Calculated properties

Within WC, a neutral W vacancy in Rb2WClBr5 (I4mm) (36-atom cell) (remark: doubtful: a missing or small moment may come from starting with too little spin, or none) is found to have a density of states N(E) averaged over approximately EF ± 0.4 eV of 0.650 states/eV per atom.